Co4W2NbZrTa4 (Amm2) was studied in hybrid DFT (HSE06), where its cell volume per atom equals 15 Å3/atom.
ordered Zn0.5Cd0.5Te (P-4m2) (SL with (m, n) = (2, 2)) was studied in DFT (PBEsol), where its cell volume per atom equals 31 Å3/atom.